DFT (r2SCAN) gives an intermetallic TaTiAl8(110) slab in No. 10 (d_slab = 10.2 Å) an E_vac − E_F of 4.22 eV.
DFT (PBE) gives a neutral Al vacancy (site 4 of 4) in RhCu3Al8 in C2 (36-atom cell) a mean outward NN displacement Δr around the defect of -0.023 Å and a max. displacement of host atoms of 0.261 Å.
rev-vdW-DF2 gives a sheet of NbWS3Se in C2/m (2 layers) an E_vac − E_F of 6.11 eV.
AM05 gives the (100) surface of BaCaZr2O6 in Imm2 (8.8 Å film) a valence band maximum below the vacuum level of 5.66 eV.
DFT (PBE) predicts that P on the O site (P_O) (site 1 of 2) in HfZrSi2O8 in No. 82 (1/16 substitution) has a M_tot per cell of 1 μ_B and a largest atomic spin magnetic moment of 0.268 μ_B.
PBE+D3(BJ) predicts that a sheet of Janus PtSSe in P3m1 (1 layer) (remark: doubtful) has an E_vac − E_CBM of 4.07 eV.
hybrid DFT (HSE06) predicts that the (11-20) surface of scandium gallium oxide ScGaO3 in No. 161 (d_slab = 10.3 Å) has a calculated band gap of 4.85 eV.
PBE+D3 gives ordered Sn0.25Si0.25Ge0.5 in No. 24 (remark: doubtful: it includes the strain energy of another functional's geometry) an enthalpy of formation of 0.08 eV/atom.
DFT (PBEsol) gives Bi on the Te site (Bi_Te) in cubic ruthenium ditelluride (1/16 substitution) (remark: doubtful: it includes the strain energy of another functional's geometry) a ΔE_sub of 1.30 eV.
DFT (PBEsol) gives a neutral Al-on-Sb antisite (Al_Sb) (site 2 of 6) in indium aluminum antimonide InAl2Sb3 in No. 156 (calculated in a cell of 36 atoms) a calculated HOMO-LUMO gap of 0.000 eV.
DFT (PBEsol) gives a (100)-oriented slab of ordered Ga0.4Al0.6As (approximately 8 Å thick, {110} in cubic notation, with phosphorus replacing the outermost arsenic) a valence band maximum below the vacuum level of 5.42 eV.
DFT (PBEsol) predicts that a B2 caesium chloride(110) slab (d_slab = 5.7 Å) has a surface formation energy of 0.16 J/m^2.